Computed values

crystal & case & method & remark & electron-impact total ionization cross section (TICS) at 100 eV [Å²] & electron-impact total ionization cross section (TICS) at 200 eV [Å²] & electron-impact total ionization cross section (TICS) at 500 eV [Å²] & electron-impact total ionization cross section (TICS) at 1000 eV [Å²] \\
\hline
gaseous Rh(O2CH)3 & name: tris(formato)rhodium & binary-encounter-Bethe (BEB) theory on G0W0 levels//ωB97X-D3(BJ) & not checked against measurements & 20.8 & 17.9 & 11.2 & 6.98 \\